{"compound": "HfTaCN", "space_group": "Pmma", "method": "WC", "remark": "doubtful: it includes the strain energy of another functional's geometry", "formation energy per atom [eV atom⁻¹]": -1.06}
{"compound": "Bi₂S₂Se", "space_group": "R3̄m", "method": "PET-MAD-S 1.6+D3(BJ) (machine-learned potential)", "formation energy per atom [eV atom⁻¹]": -0.47}
{"compound": "CaLaS2", "space_group": "P4/mmm", "method": "LAK", "formation energy per atom [eV atom⁻¹]": -2.38}
{"compound": "SrCa₂N₂", "space_group": "P3̄m1", "method": "SevenNet-0 (machine-learned potential)", "formation energy per atom [eV atom⁻¹]": -0.69}
{"compound": "Pd₂Ag₂Zn", "space_group": "I4/mmm", "method": "DFT-LDA", "formation energy per atom [eV atom⁻¹]": -0.30}
{"compound": "ordered GaP₀.₂₅As₀.₅Sb₀.₂₅", "space_group": "I4̄", "method": "rSCAN", "remark": "doubtful: it includes the strain energy of another functional's geometry", "formation energy per atom [eV atom⁻¹]": -0.39}
{"compound": "LaPdAuAg", "space_group": "R3m", "method": "GGA-PBEsol", "formation energy per atom [eV atom⁻¹]": -0.53}
{"compound": "Ta₂RhCu", "space_group": "P4/mmm", "method": "HSE", "formation energy per atom [eV atom⁻¹]": -0.16}
{"compound": "Zr₃GaC", "space_group": "Pm3̄m", "method": "PET-MAD-S 1.6 (machine-learned potential)", "formation energy per atom [eV atom⁻¹]": -0.69}
{"compound": "BaAgAu₂Ga", "space_group": "I4̄m2", "method": "r²SCAN", "formation energy per atom [eV atom⁻¹]": -0.49}
{"compound": "ScBiSb₂Te₆", "space_group": "R3m", "method": "SCAN+rVV10", "formation energy per atom [eV atom⁻¹]": -0.41}
{"compound": "CdMg₆S₇", "space_group": "R3m", "method": "GGA-PBEsol", "formation energy per atom [eV atom⁻¹]": -1.31}
{"compound": "BaCa3Pd", "space_group": "I4mm", "method": "PET-OMat-S (machine-learned potential)", "formation energy per atom [eV atom⁻¹]": -0.30}
{"compound": "CaAg₂In", "space_group": "Fm3̄m", "method": "HSE", "remark": "doubtful: it includes the strain energy of another functional's geometry", "formation energy per atom [eV atom⁻¹]": -0.30}
{"compound": "Ba₂CuZnAl₂", "space_group": "P6̄m2", "method": "rSCAN", "remark": "doubtful: it includes the strain energy of another functional's geometry", "formation energy per atom [eV atom⁻¹]": -0.13}
{"compound": "Mg₄PdAl", "space_group": "I422", "method": "rMS-RPBEl", "formation energy per atom [eV atom⁻¹]": -0.31}